Pb2SeTe, sheet by evGW0@r²SCAN → spectral absorptance of the suspended film at a wavelength of 589 nm 7.525 %, spectral absorptance of the suspended film at a wavelength of 193 nm 5.543 %